We ran r2SCAN meta-GGA on an In atom (bonded to 6 O at 2.04 to 2.45 Å) in InGaZnO₄ (amorphous) (undefected host, quenched structure no. 4) (remark: such values missed their lab check, which had only other elements; a learned potential made the glass) and found that its ¹¹⁵In NQCC (C_Q) is 74 MHz and its electric field gradient asymmetry parameter is 0.75.
When an In atom (with a share of the trapped electrons; neighbours O at 2.16, 2.19, 2.24, 2.28 and 2.36 Å; nearest metal In at 3.07 Å; 1.8 Å from the defect) at an O vacancy (charge 0; the missing O was bonded to 4 In; nearest metals In at 1.6 Å, In at 1.8 Å, In at 2.4 Å, In at 2.5 Å and In at 3.7 Å) in In₂O₃ (amorphous) is calculated with r2SCAN meta-GGA (remark: such values missed their lab check, which had only other elements; a learned potential made the glass), the ¹¹⁵In NQCC (C_Q) is 133 MHz and the electric field gradient asymmetry parameter is 0.58.
When an In atom (bonded to 5 O; 2.88 Å from the defect) at interstitial H (charge +1; as a hydroxyl; nearest metals Zn at 2.4 Å, In at 2.7 Å, In at 2.9 Å, In at 2.9 Å and In at 2.9 Å) in amorphous In-Ga-Zn oxide (In:Ga:Zn = 5:1:3) is calculated with r2SCAN meta-GGA (remark: such values missed their lab check, which had only other elements; a learned potential made the glass; includes a lasting rearrangement of the glass), the ¹¹⁵In NQCC (C_Q) is -291 MHz and the electric field gradient asymmetry parameter is 0.28.
We ran LAK on r2SCAN geometries on an In atom (bonded to 6 O; 3.86 Å from the defect) at an O vacancy (charge +2; the missing O was bonded to 1 In and 2 Ga; nearest metals Ga at 2.1 Å, In at 2.1 Å, Ga at 2.2 Å, Ga at 2.6 Å and Ga at 3.4 Å) in amorphous InGaO_x (In/Ga = 1/2) (remark: such values missed their lab check, which had only other elements; a learned potential made the glass; includes a lasting rearrangement of the glass) and found that its ¹¹⁵In NQCC (C_Q) is 105 MHz.
When an In atom (with a share of the trapped electrons; neighbours O at 2.08, 2.14, 2.19 and 2.21 Å; nearest metal In at 2.93 Å; 2.53 Å from the defect) at interstitial H (charge -1; as a hydroxyl; nearest metals Ga at 2.3 Å, In at 2.5 Å, In at 2.7 Å, In at 2.7 Å and In at 2.9 Å) in amorphous In-Ga oxide (In:Ga = 1:1) is calculated with r2SCAN meta-GGA (remark: such values missed their lab check, which had only other elements; a learned potential made the glass; metals trap two of the electrons, and in HSE06 such forms are almost never as stable as charge +1), the ¹¹⁵In NQCC (C_Q) is 247 MHz and the electric field gradient asymmetry parameter is 0.17.
When an In atom (bonded to 5 O; to 6 O without the defect; 2.33 Å from the defect) at an O vacancy (charge 0; the missing O was bonded to 3 In and 1 Zn; nearest metals In at 1.2 Å, Zn at 2.1 Å, In at 2.3 Å, In at 3.1 Å and In at 3.2 Å) in amorphous InZnO_x (In/Zn = 1/2) is calculated with LAK on r2SCAN geometries (remark: such values missed their lab check, which had only other elements; a learned potential made the glass; the structure isn't a minimum in HSE06), the ¹¹⁵In NQCC (C_Q) is -229 MHz.
When an In atom (bonded to 6 O at 2.07 to 2.60 Å) in amorphous indium gallium zinc oxide with an atomic ratio of In:Ga:Zn = 2:2:1 (undefected host, quenched structure no. 3) is calculated with r2SCAN with semicore states (remark: such values missed their lab check, which had only other elements; a learned potential made the glass), the ¹¹⁵In NQCC (C_Q) is -172 MHz.
We ran r2SCAN meta-GGA on an In atom (neighbours O at 2.04, 2.08, 2.10 and 2.34 Å; H at 1.88 Å; nearest metal Ga at 3.14 Å; 1.88 Å from the defect) at an O vacancy holding two H (charge +2; as one H on metal and a hydroxyl; the missing O was bonded to 4 In; nearest metals In at 2.0 Å, In at 2.3 Å, In at 2.4 Å, In at 2.7 Å and In at 3.6 Å) in amorphous In-Ga-Zn oxide (In:Ga:Zn = 2:1:1) (remark: such values missed their lab check, which had only other elements; a learned potential made the glass) and found that its ¹¹⁵In NQCC (C_Q) is -143 MHz and its electric field gradient asymmetry parameter is 0.56.
When an In atom (bonded to 5 O and 1 H; to 6 O without the defect; 1.84 Å from the defect) at an O vacancy holding two H (charge 0; as two H on metals; the missing O was bonded to 4 In and 1 Zn; nearest metals Zn at 1.7 Å, In at 2.4 Å, In at 2.6 Å, In at 2.7 Å and In at 2.7 Å) in amorphous InZnO_x (In/Zn = 5/1) is calculated with HSE06 on r2SCAN geometries (remark: such values missed their lab check, which had only other elements; a learned potential made the glass), the ¹¹⁵In NQCC (C_Q) is -369 MHz.
When an In atom (bonded to 4 O; to 5 O without the defect; 2.49 Å from the defect) at an O vacancy holding one H (charge +1; as H on metal; the missing O was bonded to 1 In, 1 Ga and 1 Zn; nearest metals Ga at 1.8 Å, Zn at 2.0 Å, In at 2.5 Å, Zn at 3.3 Å and In at 3.8 Å) in amorphous indium gallium zinc oxide with an atomic ratio of In:Ga:Zn = 5:1:6 is calculated with LAK on r2SCAN geometries (remark: such values missed their lab check, which had only other elements; a learned potential made the glass; the sign means little, as η is near 1), the ¹¹⁵In NQCC (C_Q) is -251 MHz.
When an In atom (with a share of the trapped electrons; neighbours O at 2.13, 2.14, 2.18 and 2.49 Å; nearest metal In at 2.82 Å; 5.17 Å from the defect) at interstitial H (charge -1; as a hydroxyl; nearest metals In at 2.4 Å, Zn at 2.5 Å, In at 2.5 Å, In at 2.8 Å and In at 2.9 Å) in amorphous indium gallium zinc oxide with an atomic ratio of In:Ga:Zn = 4:1:1 is calculated with r2SCAN meta-GGA (remark: such values missed their lab check, which had only other elements; a learned potential made the glass; metals trap two of the electrons, and in HSE06 such forms are almost never as stable as charge +1; includes a lasting rearrangement of the glass; the sign means little, as η is near 1), the ¹¹⁵In NQCC (C_Q) is -205 MHz and the electric field gradient asymmetry parameter is 0.95.
We ran r2SCAN meta-GGA on an In atom (bonded to 6 O at 2.05 to 2.63 Å) in amorphous indium gallium zinc oxide with an atomic ratio of In:Ga:Zn = 2:1:2 (undefected host, quenched structure no. 3) (remark: such values missed their lab check, which had only other elements; a learned potential made the glass) and found that its ¹¹⁵In NQCC (C_Q) is -265 MHz and its electric field gradient asymmetry parameter is 0.49.
We ran HSE06 on r2SCAN geometries on an In atom (bonded to 6 O; 3.99 Å from the defect) at an O vacancy (charge 0; the missing O was bonded to 1 Ga and 3 Zn; nearest metals Ga at 1.4 Å, Zn at 1.7 Å, Zn at 2.0 Å, Zn at 2.2 Å and In at 2.9 Å) in amorphous In-Ga-Zn oxide (In:Ga:Zn = 1:1:2) (remark: such values missed their lab check, which had only other elements; a learned potential made the glass) and found that its ¹¹⁵In NQCC (C_Q) is -134 MHz.
We ran HSE06 on r2SCAN geometries on an In atom (bonded to 5 O; to 6 O without the defect; 2.34 Å from the defect) at an O vacancy (charge 0; the missing O was bonded to 2 In and 2 Zn; nearest metals Zn at 1.6 Å, In at 2.0 Å, Zn at 2.1 Å, In at 2.3 Å and Zn at 3.4 Å) in amorphous InZnO_x (In/Zn = 1/1) (remark: such values missed their lab check, which had only other elements; a learned potential made the glass; it may ionize in a larger cell) and found that its ¹¹⁵In NQCC (C_Q) is -251 MHz.
When an In atom (bonded to 6 O; 3.85 Å from the defect) at an O vacancy holding one H (charge -1; as H on metal; the missing O was bonded to 4 In; nearest metals Ga at 1.6 Å, In at 2.2 Å, In at 2.3 Å, In at 2.6 Å and In at 3.7 Å) in amorphous InGaO_x (In/Ga = 3/1) is calculated with HSE06 on r2SCAN geometries (remark: such values missed their lab check, which had only other elements; a learned potential made the glass; it may ionize in a larger cell; metals trap two of the electrons, and in HSE06 such forms are almost never as stable as charge +1), the ¹¹⁵In NQCC (C_Q) is -222 MHz.
We ran LAK on r2SCAN geometries on an In atom (bonded to 6 O; 3.47 Å from the defect) at an O vacancy (charge 0; the missing O was bonded to 2 In and 1 Zn; nearest metals In at 1.7 Å, In at 1.9 Å, Zn at 2.1 Å, In at 3.4 Å and In at 3.5 Å) in amorphous indium gallium zinc oxide with an atomic ratio of In:Ga:Zn = 10:1:1 (remark: such values missed their lab check, which had only other elements; a learned potential made the glass; it may ionize in a larger cell) and found that its ¹¹⁵In NQCC (C_Q) is -85 MHz.
When an In atom (bonded to 6 O at 2.14 to 2.30 Å) in amorphous indium gallium zinc oxide with an atomic ratio of In:Ga:Zn = 3:1:1 (undefected host, quenched structure no. 2) is calculated with r2SCAN with semicore states (remark: such values missed their lab check, which had only other elements; a learned potential made the glass), the ¹¹⁵In NQCC (C_Q) is 169 MHz.
We ran r2SCAN with semicore states on an In atom (bonded to 5 O at 2.03 to 2.36 Å) in amorphous indium gallium zinc oxide with an atomic ratio of In:Ga:Zn = 3:2:1 (undefected host, quenched structure no. 1) (remark: such values missed their lab check, which had only other elements; a learned potential made the glass) and found that its ¹¹⁵In NQCC (C_Q) is -411 MHz.
We ran LAK on r2SCAN geometries on an In atom (bonded to 6 O; 3.51 Å from the defect) at an O vacancy holding two H (charge 0; as two H on metals; the missing O was bonded to 4 In; nearest metals In at 1.9 Å, In at 2.2 Å, In at 2.4 Å, In at 2.4 Å and Ga at 3.4 Å) in amorphous indium gallium zinc oxide with an atomic ratio of In:Ga:Zn = 3:1:2 (remark: such values missed their lab check, which had only other elements; a learned potential made the glass) and found that its ¹¹⁵In NQCC (C_Q) is -247 MHz.
We ran LAK on r2SCAN geometries on an In atom (bonded to 5 O; 3.80 Å from the defect) at an O vacancy (charge +2; the missing O was bonded to 1 In, 1 Ga and 2 Zn; nearest metals Zn at 2.1 Å, In at 2.5 Å, Ga at 2.6 Å, Zn at 2.7 Å and Zn at 3.5 Å) in amorphous indium gallium zinc oxide with an atomic ratio of In:Ga:Zn = 4:2:3 (remark: such values missed their lab check, which had only other elements; a learned potential made the glass; includes a lasting rearrangement of the glass) and found that its ¹¹⁵In NQCC (C_Q) is -285 MHz.
When an In atom (bonded to 6 O; 2.60 Å from the defect) at an O vacancy (charge +2; the missing O was bonded to 3 In and 1 Zn; nearest metals Zn at 1.9 Å, In at 2.3 Å, In at 2.6 Å, In at 2.7 Å and In at 3.2 Å) in amorphous InZnO_x (In/Zn = 2/1) is calculated with r2SCAN meta-GGA (remark: such values missed their lab check, which had only other elements; a learned potential made the glass), the ¹¹⁵In NQCC (C_Q) is -278 MHz and the electric field gradient asymmetry parameter is 0.50.
We ran r2SCAN with semicore states on an In atom (bonded to 5 O at 2.07 to 2.22 Å) in amorphous indium gallium zinc oxide with an atomic ratio of In:Ga:Zn = 1:1:4 (undefected host, quenched structure no. 2) (remark: such values missed their lab check, which had only other elements; a learned potential made the glass) and found that its ¹¹⁵In NQCC (C_Q) is 222 MHz.